Crystal & Space group & System & Theory & Result & lab value \\
\hline
CrWF$_7$ & #20 & - & r2SCAN+U+rVV10 & net spin moment 0.00 μB per atom & - \\
Na$_2$Mg$_3$Pb$_2$ & #166 & - & G₀W₀@HSE06 with spin-orbit coupling & signed inversion gap at the G0W0 level (negative when bands are inverted) -0.48 eV; G0W0 class margin 0.23 eV; lasting inversion energy from one-shot GW 0.00 eV & - \\
AgIn$_2$O$_2$(OH)$_4$ & #2 & - & r2SCAN+rVV10 & E$_f$ -1.25 eV/atom & - \\
Mn$_5$FeAl$_3$B$_6$ & #38 & double counting: fixed, bands: r2scan, kelvin: 600 & r2SCAN+DMFT at 600 K with a fixed double counting & DMFT magnetic-ion character of the band-edge states (lesser of the two edge values, 0 if there is no gap or a broad band defines it) 0.00 % & - \\
Ti3BeO & Cmcm & (130) surface & DFT (r2SCAN) & E$_{surf}$ 1.99 J/m2 & - \\
MnPt$_2$ & #123 & - & DFT (r2SCAN) & E$_f$ -0.53 eV/atom & - \\
TlCu$_3$Ti$_2$S$_5$ & #63 & double counting: fixed, bands: r2scan, kelvin: 600 & r2SCAN+DMFT at 600 K with a fixed double counting & DMFT magnetic-ion character of the band-edge states (lesser of the two edge values, 0 if there is no gap or a broad band defines it) 0.00 % & - \\
tellurium trioxide (TeO$_3$) & #191 & no spin & DFT (r2SCAN) & density 5.13 g/cc; cohesive energy (E$_{coh}$) 3.53 eV/atom; density of states at the Fermi level 0.057 per eV per atom & TeO3 (R-3c): density 5.08 g/cm³ (288 to 298 K) \\
CaHfGe2 & P21/m & - & DFT (r2SCAN) & V/N 20.7 A^3/atom & - \\
Bi$_3$O$_2$SeSCl & #129 & - & r2SCAN+rVV10 & E$_f$ -1.04 eV/atom & - \\
KOsBeH$_7$ & #1 & - & DFT (r2SCAN) & density 3.67 g/cc; E$_{compound}$ − E$_{competing}$ phases -56 meV per atom; cohesive energy (E$_{coh}$) 3.15 eV/atom & - \\
Co$_2$NiSi & #119 & - & DFT (r2SCAN) & V/N 10.5 A^3/atom & - \\